Computed values

Formula & Symmetry & System & Method & Remark & Result \\
\hline
TiN(111), with a full layer of O in the places of the next N, and H on one O in three & - & surface O atom (bonded to 3 Ti, and to Hf of the adsorbate; 0.2 Å above the adsorbate-free surface's top heavy atom) beside reacted Hf(NEtMe)4 (turned into C12H35HfN4 (with H3 from the slab, on O)), coverage 0.62 per nm² & r2SCAN on r2SCAN+rVV10 geometries & an idealized termination; other products may be lower & Bader effective charge of oxygen in the ground state -1.35 e \\
a-InGaZnO (In:Ga:Zn = 2:3:1) & - & hydroxyl's O at interstitial H (charge -1; with two electrons trapped on metals) & LAK ΔSCF on r2SCAN geometries & a learned potential made the glass; without the cell's charged background, about 0.2 eV higher per unit of positive charge; some sites may ionize in a larger cell; some sites aren't minima in HSE06; some sites include a lasting rearrangement of the glass; most sites are probably less stable than at charge +1 & mean O 1s binding energy of the 3 sites bound to 3 In minus that of all O atoms in the defect-free film 0.97 eV; O 1s core-level shift (CLS) from the mean O 1s binding energy of the defect-free film, averaged over the 7 sites with 1 In and 1 Ga nearest neighbours 0.75 eV; O 1s core-level shift (CLS) from the mean O 1s binding energy of the defect-free film, averaged over the 3 sites with 1 In and 1 Zn nearest neighbours 0.72 eV \\
diamond(111), with one H on each top C atom, after replacing 9.1 H per nm² by F & - & periodic surface cell, 0.88 nm² in area & r2SCAN+rVV10 & - & avg. Bader partial charge, added F on 1 C -0.65 e; average F-C distance for added F with 1 bonded C neighbors 1.395 Å \\
amorphous InGaZnO4 with 6.9 OH per nm² & - & band of the antisymmetric deformation of CH3 bonded to Si (6 modes per cell) at the reacting site after the step O-H* + SiMe3(NMe2) → O-SiMe3* + HNMe2, 1.2 nm² cell & GGA-PBEsol & such values missed their lab check in r2SCAN+rVV10; one small patch, and a learned potential made the glass; the product may have lower forms & intensity-weighted harmonic frequency ΣI_iω_i/ΣI_i 1384 cm⁻¹ \\
reaction Rh(EtCp)(cod)* → Rh(cod)* + (EtCp)* on Rh(211) precovered with 1.1 (EtCp) per nm² & - & 1.78 nm² cell, cod: 1,5-cyclooctadiene & optB88-vdW//rev-vdW-DF2 & the same calculation in rev-vdW-DF2 missed its lab check on clean surfaces' barriers; the clean surface was searched harder than the layer & transition-state energy relative to that on the clean surface, both referenced to the gas phase 0.25 eV \\
monoclinic zirconium oxide & P2$_1$/c, no. 14 & $\mathrm{N_{O}}$-$\mathrm{F_{O}}$ associate, charge +1, spin 1/2, on the O site with 3 Zr at a mean 2.09 Å and the O site with 3 Zr at a mean 2.09 Å, about C1 symmetry, nucleus: Zr with 5 O at 2.05 to 2.22 Å, 1 N at 2.13 Å and 1 F at 2.35 Å, 2.13 Å from the atom with the most spin & HSE06 hybrid DFT & this charge is never the stable one & spin-up minus spin-down electron count in the atom's Voronoi cell -0.005 electrons; s-orbital spin population in the atom's PAW sphere -0.003 electrons; d-orbital spin population in the atom's PAW sphere -0.007 electrons; f-orbital spin population in the atom's PAW sphere 0.001 electrons \\
tantalum(IV) carbide & Fm$\bar{3}$m, no. 225 & freestanding NW (wire axis ∥ [110], D = 1.27 nm), longitudinal transport at 300 K, one 36-atom Ta$_{18}$C$_{18}$ unit per period & RPBE on rescaled r2SCAN geometries & not checked against measurements; functionals differ widely on its moments; its moments gain little, and may vanish with more k-points; another spin state competes & Sharvin conductance 8.97 G₀; specific ballistic conductance G$_b$/A 0.540 ×10¹⁵ S/m²; per-area ballistic conductance ratio (G/A)/(G/A)_bulk 0.510; (σ/τ)/(σ/τ)_bulk at equal constant τ 0.202 \\
non-crystalline Ga-Zn oxide of metal composition Ga:Zn = 5:1 & - & O atom (neighbours Zn at 1.89 Å (which has 3 O), Ga at 1.91 Å (5 O), Ga at 1.94 Å (6 O)), non-defective cell, melt-quench realization 6, spectrum broadened by 1 eV, photon energies calibrated using the experimental ZnO peak & r2SCAN with half a core hole & such values missed their lab check; a learned potential made the glass & O K-edge XANES onset energy at σ = 0.25 Mb 532.20 eV; O K-edge XAS centroid (528–548 eV) 539.33 eV; O K-edge XAS peak position (1st of 3 peaks) 534.1 eV; energy of the 2nd of 3 maxima in the oxygen K-edge X-ray absorption spectrum 537.0 eV; energy of the 3rd of 3 peaks in the O K-edge XAS spectrum 541.3 eV \\